DFT results

HfSi (space group Cmcm, orthorhombic) | MACE-MPA-0 (machine-learned potential) (remark: without LO-TO splitting) | top optical phonon 377 cm-1
SiGe4C (space group P3m1), at 6 GPa | PET-OMat-S (machine-learned potential) (remark: without LO-TO splitting) | top optical phonon 645 cm-1
LiBa2CuBi2 (space group P-6m2, hexagonal) | PET-MAD-S 1.6+D3(BJ) (machine-learned potential) (remark: without LO-TO splitting) | top optical phonon 359 cm-1
Rb4RuO4 (space group C2/m, monoclinic), +3.38% shear strain between [100] and [010] | HSE06 hybrid DFT (remark: without LO-TO splitting) | top optical phonon 716 cm-1
Al2GaN3 (space group P-3m1) | DFT (PBEsol) (remark: without LO-TO splitting) | top optical phonon 762 cm-1
Ba3In4O9 (space group R-3) | DFT (PBEsol) (remark: without LO-TO splitting) | top optical phonon 667 cm-1
FePtCu2 (space group P4mm), on the lattice of FeNiCu2 | PET-OMat-S (machine-learned potential) (remark: without LO-TO splitting) | top optical phonon 299 cm-1
ordered Sc0.6In0.4N (space group R-3m, rhombohedral) | BEEF-vdW (remark: without LO-TO splitting) | top optical phonon 607 cm-1
ordered GeS1.5Te0.5 (space group P3m1, trigonal) | r2SCAN+rVV10 (remark: without LO-TO splitting) | top optical phonon 394 cm-1
Ca2Cu2SiGe (space group P-6m2) | HISS (remark: doubtful: it relaxed to a cell whose proportions differ from the given one's by over 8%; without LO-TO splitting) | top optical phonon 315 cm-1
BaMg2Ag2 (space group I4/mmm) | PET-MAD-S 1.6 (machine-learned potential) (remark: without LO-TO splitting) | top optical phonon 225 cm-1
BaCuZnSn (space group R3m, rhombohedral) | r2SCAN meta-GGA (remark: without LO-TO splitting) | top optical phonon 186 cm-1
Al2ScGaN4 (space group R3m, rhombohedral) | DFT (PBEsol) (remark: without LO-TO splitting) | top optical phonon 746 cm-1
MgZnK2F6 (space group Fm-3m, cubic), on the lattice of MgZnTl2F6 | PET-MAD-S 1.6 (machine-learned potential) (remark: without LO-TO splitting) | top optical phonon 477 cm-1
ordered Sr0.5Ca0.5Br (space group R-3m, rhombohedral) | DFT-LDA (remark: without LO-TO splitting) | top optical phonon 192 cm-1
rocksalt ZrC, +1% uniaxial strain along [111] | HSE06 hybrid DFT (remark: without LO-TO splitting) | top optical phonon 413 cm-1; vs observed: unstrained ZrC (Fm-3m): zone-centre TO phonon 13 THz (zone-centre optical mode, TO and LO not distinguished)